We ran r2SCAN+rVV10 on RuO4 on the (101) face of low-cristobalite SiO2 bearing 4.9 single silanol groups per nm² (not dissociated, surface concentration 0.61E14 cm-2) and found that its d_min(H···O) for O-H···O hydrogen bonds donated by the surface is 2.13 Å and its largest adsorption-induced change in Ru-O bond length is 0.008 Å.

When 1,3-diisopropyltriazene adsorbed on hydroxylated α-Al2O3(0001), with 15.3 bridging OH per nm² (coverage 0.73 per nm², intact) is calculated with r2SCAN+rVV10, the minimum H-bond length, adsorbate N-H···O (H···acceptor distance) is 1.84 Å, the largest change in d(N–N) from the free to the adsorbed molecule is -0.023 Å and the largest adsorption-induced change in N-H bond length is 0.018 Å.